According to PBEsol, RuV3O8 (space group Cmmm) has a mass density of 5.452 g/cc, a mean nearest-neighbor separation of 1.899 Å, an a-axis lattice constant of 6.472 Å, a b lattice parameter of 6.526 Å, a unit-cell parameter c of 5.508 Å and a mean distance between the ruthenium site and the 6 closest atoms of 1.972 Å.
At the PBEsol level, PbSrTi2O6 (space group Fm-3m) shows a mass density of 6.775 g/cc, a mean nearest-neighbor separation of 2.115 Å, an a-axis lattice constant of 7.814 Å and a mean distance between the lead site and the 12 closest atoms of 2.763 Å.
At the LDA level, CSi5 (space group C2/m) shows a mass density of 2.601 g/cc, a mean nearest-neighbor separation of 2.063 Å, an a-axis lattice constant of 18.67 Å, a b lattice parameter of 3.533 Å, a unit-cell parameter c of 5.904 Å and a conventional unit cell angle β of 91.09 °.
According to PBEsol, BaAg4La (space group F-43m) has a mass density of 8.402 g/cc, a mean nearest-neighbor separation of 3.075 Å, an a-axis lattice constant of 8.240 Å and a mean distance between the silver site and the 6 closest atoms of 2.913 Å.